Calculated properties

r2SCAN run on ZnCsBP₂O₈ in P1̄, #2 finished: root-mean-square displacement of Cs along one axis at 0 K = 0.052 angstrom, root-mean-square displacement of Zn along one axis at 0 K = 0.045 angstrom, root-mean-square displacement of B along one axis at 0 K = 0.053 angstrom, root-mean-square displacement of P along one axis at 0 K = 0.042 angstrom, root-mean-square displacement of O along one axis at 0 K = 0.061 angstrom
r²SCAN+U run on Mn₂SrF₆ in C2/m, #12 finished: root-mean-square displacement of Sr along one axis at 0 K = 0.047 angstrom, root-mean-square displacement of Mn along one axis at 0 K = 0.046 angstrom, root-mean-square displacement of F along one axis at 0 K = 0.072 angstrom
r2SCAN run on bismuth titanate in Cc, #9 finished: root-mean-square displacement of Bi along one axis at 0 K = 0.034 angstrom, root-mean-square displacement of Ti along one axis at 0 K = 0.039 angstrom, root-mean-square displacement of O along one axis at 0 K = 0.060 angstrom
r2SCAN run on plutonium(IV) selenite in P2₁/c, #14 finished: root-mean-square displacement of Pu along one axis at 0 K = 0.029 angstrom, root-mean-square displacement of Se along one axis at 0 K = 0.038 angstrom, root-mean-square displacement of O along one axis at 0 K = 0.064 angstrom
r²SCAN+rVV10 run on pyrite-type magnesium ditelluride finished: root-mean-square displacement of Mg along one axis at 0 K = 0.063 angstrom, root-mean-square displacement of Te along one axis at 0 K = 0.040 angstrom
r2SCAN run on Ba2P2O7 in Pnma finished: root-mean-square displacement of Ba along one axis at 0 K = 0.037 angstrom, root-mean-square displacement of P along one axis at 0 K = 0.043 angstrom, root-mean-square displacement of O along one axis at 0 K = 0.063 angstrom
r2SCAN run on Al₃O₃N in R3̄m, #166 finished: root-mean-square displacement of Al along one axis at 0 K = 0.042 angstrom, root-mean-square displacement of O along one axis at 0 K = 0.048 angstrom, root-mean-square displacement of N along one axis at 0 K = 0.046 angstrom
r²SCAN+rVV10 run on potassium palladium(II) chloride in P4/mmm, #123 finished: root-mean-square displacement of K along one axis at 0 K = 0.066 angstrom, root-mean-square displacement of Pd along one axis at 0 K = 0.045 angstrom, root-mean-square displacement of Cl along one axis at 0 K = 0.062 angstrom